DFT results

Calculations on 2H-YCuO2 (space group P63/mmc) (-4.5% biaxial strain in the (0001) plane, other dimensions held) with r²SCANh yield a calculated VBM–CBM gap of 3.76 eV. Measurements on unstrained YCuO2 (phase not stated) find an optical gap of 3.5 eV.

With DFT (r2SCAN), we obtain for CrRu3 (space group Pm-3m, no. 221) (+0.8% strain applied along the [001] axis) a mass density of 11.21 g/cm³, a mean NN distance of 2.641 Å, a shortest center-to-vertex distance in the Ru coordination polyhedron of 2.641 Å, a largest Ru–ligand distance in the first coordination shell of 2.655 Å and a strain averaged over the two transverse directions of -0.271 %.

Calculations on Mg2ZnS2Te (space group Cmc21) with DFT (r2SCAN) yield a calculated VBM–CBM gap of 3.16 eV.

Calculations on CGaIr3 (space group Pm-3m, no. 221) with r²SCAN+rVV10 yield a DOS within ~0.2 eV of EF of 0.694 states/eV per atom.

Calculations on CuHgNaS4Si (space group I-4, no. 82) with PET-OMat-S+D3(BJ) (machine-learned potential) yield a volume per atom of 21.1 Å³/atom.

With optB88-vdW, we obtain for Ga3Pt5 (space group Pbam, no. 55) (-3% strain applied along the [001] axis) a DOS within ~0.4 eV of EF of 0.284 states/eV per atom.

With SevenNet-l3i5 (machine-learned potential), we obtain for NdO6RuSr2 (space group Fm-3m, no. 225) (remark: without LO-TO splitting) a highest-frequency Γ mode without LO–TO splitting of 775 1/cm.

Calculations on Sc6SnGeSe4 (space group C2/m) (on the lattice of Sc6SnGeS4) with DFT (r2SCAN) yield a DOS within ~0.4 eV of EF of 0.424 states/eV per atom.